Computed values

r²SCAN gives the point defect B_P^{0} (site 3 of 6) in monoclinic GaB5P6 (space group Cm) (24-atom cell) a mean radial displacement of the defect's first coordination shell (positive outward) of -0.142 Å and a maximum host-atom displacement Δr_max of 0.176 Å.
HSE06 gives a neutral O vacancy (next to 1 Hf and 1 Mn) in Ba3Hf2MnO9 (space group P-3m1) (30-atom cell) a mean radial displacement of the defect's first coordination shell (positive outward) of 0.189 Å and a maximum host-atom displacement Δr_max of 0.270 Å.
r2SCAN+D3(BJ) gives a neutral P vacancy in AlBNP (space group R3m) (64-atom cell) a mean radial displacement of the defect's first coordination shell (positive outward) of 0.142 Å and a maximum host-atom displacement Δr_max of 0.144 Å.
r²SCAN predicts that the point defect v_Cd^{0} (site 4 of 5) in monoclinic ZnCd5Te6 (space group Pm) (24-atom cell) has a mean radial displacement of the defect's first coordination shell (positive outward) of -0.184 Å and a maximum host-atom displacement Δr_max of 0.225 Å.